We ran r2SCAN+U on Fe2Co3Ba3O12 in No. 230 and found that its density is 5.40 g/cm³ and its energy above competing phases is 136 meV/atom.
We ran r2SCAN+rVV10 on K2BaTe2 in P4/nmm and found that its density is 3.83 g/cm³, its energy above competing phases is 67 meV/atom and its cohesive energy is 3.32 eV/atom.
We ran r²SCAN on RuW2Si3 in No. 4 and found that its density is 10.96 g/cm³, its energy above competing phases is 107 meV/atom, its cohesive energy is 6.31 eV/atom and its states at Fermi level is 0.40 per eV per atom.
In experiments on Bi2Te3 (R-3m), the density is 7.65 g/cm³ (tellurobismuthite) and the cohesive energy is 2.34 eV per atom (heats of formation). When tellurobismuthite (dibismuth tritelluride) is calculated with r2SCAN+rVV10, the density is 7.59 g/cm³, the energy above competing phases is -64 meV/atom and the cohesive energy is 2.79 eV/atom.
When Ga2ZnGeN4 in No. 36 is calculated with r²SCAN, the density is 6.10 g/cm³ and the cohesive energy is 4.25 eV/atom.
We ran r²SCAN on Sn2Zn3Pt2 in No. 194 (no spin) and found that its density is 10.77 g/cm³, its cohesive energy is 3.66 eV/atom and its states at Fermi level is 0.25 per eV per atom.
When V2CaP2 in No. 139 is calculated with r²SCAN, the density is 3.99 g/cm³, the cohesive energy is 4.61 eV/atom and the states at Fermi level is 0.466 per eV per atom.
When diplatinum trioxide in No. 64 is calculated with r²SCAN, the density is 12.89 g/cm³, the energy above competing phases is 15 meV/atom and the cohesive energy is 4.55 eV/atom.
We ran r²SCAN on Al8FeMn2 in No. 63 and found that its density is 4.01 g/cm³, its energy above competing phases is 46 meV/atom, its cohesive energy is 3.81 eV/atom and its states at Fermi level is 0.31 per eV per atom.
When GaIn3Fe3MnO12 in No. 15 is calculated with r2SCAN+U, the density is 6.05 g/cm³ and the energy above competing phases is 46 meV/atom.
When TaTi2O6 in No. 113 is calculated with r2SCAN+U, the density is 6.21 g/cm³ and the energy above competing phases is 1 meV/atom.
When Sc3AsO6 in P-3m1 is calculated with r2SCAN+rVV10, the density is 4.10 g/cm³, the energy above competing phases is 293 meV/atom and the cohesive energy is 6.25 eV/atom.